DFT results

monoclinic HfO2(010) between Mo(110) electrodes, O atom (bonded to 4 Hf at 2.08 to 2.17 Å; 4.1 Å into the monoclinic HfO2(010) from the electrode's outer plane) in a stack by PBEsol ΔSCF on r2SCAN geometries (remark: atoms' shifts narrowly missed their lab check; one small model of the interface; the oxide's binding energies are probably too high) => core-level O 1s binding energy (from the Fermi level, calibrated to one measured line) 531.60 eV
an adatom of Ag on free-standing monolayer h-BN by rev-vdW-DF2 (remark: the conduction band edge is a weakly bound state; such values missed their lab check) => transition level below conduction band (+1/0) 4.24 eV, transition level below conduction band (0/-1) 0.74 eV
MoO2I2(ads) → MoO2I(ads) + I(ads) on the Mo(110) surface by r2SCAN+rVV10//rev-vdW-DF2 (remark: the same calculation in rev-vdW-DF2 missed its lab check; it probably has a faster way to split) => activation barrier from the adsorbed reactant 0.39 eV, energy of the transition state relative to the gas-phase reactant -6.62 eV
the reaction AlH3Cl* + CoCl* → AlH2Cl* + CoHCl* on Al/Co-terminated CoAl(110) by harmonic transition-state theory on rev-vdW-DF2 (remark: this method missed its lab check on barriers; the program warned about an electronic state) => log10 of the forward rate constant in s⁻¹ (200 °C, per site at unit coverages) -1.6, log10 of the forward rate constant in s⁻¹ (300 °C, per site at unit coverages) 1.0, log10 of the forward rate constant in s⁻¹ (400 °C, per site at unit coverages) 2.8, log10 of the backward rate constant in s⁻¹ (300 °C, per site at unit coverages) -4.5